Calculations on HfZrS$_{3}$Se [Cm] with r2SCAN+D3(BJ) yield a mean atomic volume of 23.2 Å3/atom.
Calculations on K3AuSn4 [Pmmn] (at 2 GPa) with HSE06 yield a calculated energy gap of 0.81 eV.
With PBEsol, we obtain for NiAgGa$_{4}$ [P4/mmm] a mean atomic volume of 16.6 Å3/atom.
Calculations on La4RhAg3 [Pmm2] (-2.25% biaxial strain in the (100) plane, other dimensions held) with PET-OMat-S (machine-learned potential) yield a strain energy of 10.71 meV atom⁻¹ and an average in-plane stress (σ$_{xx}$ + σ$_{yy}$)/2 (tensile > 0) of -2.899 GPa.